Calculated properties

Formula; Symmetry; Case; Method; Remark; Average electron effective mass [m0]; lab value
C10H2I2O2S2; P2_1/c; pressurized to 4.5 GPa; HSE06+D3(BJ); doubtful; 1.55; -
Pb3ZnSe2Te2; Pmm2; -; WC; doubtful; 0.21; -
α-carbon tetrafluoride; -; pressurized to 4 GPa; rVV10; -; 0.65; -
ScHfNO2; I2_12_12_1; ε_biax = -1% in the (001) plane; DFT-r2SCAN; -; 0.62; -
tetragonal beta-bismuth oxide; -; ε_biax = -0.5% in the (001) plane; SCAN; -; 0.32; -
C6H3F3; C2/c; pressurized to 4.5 GPa; HSE12; -; 2.66; -
Ba2CdSe2F2; P-4m2; [100]–[001] shear strain: +2.4%; DFT-PBEsol; -; 0.29; -
tetragonal tungsten trioxide; P4/ncc; uniaxial strain ε = +1.2% along [100]; optB88-vdW; -; 0.23; unstrained WO3 (P21/c): electron mass = 0.9 m_e (298 K, approximate value)